## Ba2Bi [I4/mmm]
a learned potential, which relaxed it where DFT didn't results
volume of the structure optimised with an ML potential alone: 47.92 A^3/atom
formation energy ΔE$_{f}$ predicted by a machine-learned interatomic potential (MLIP) for its own relaxed structure: -0.763 eV per atom
distance to the convex hull for the structure optimised solely with a machine-learnt potential: 190 meV atom⁻¹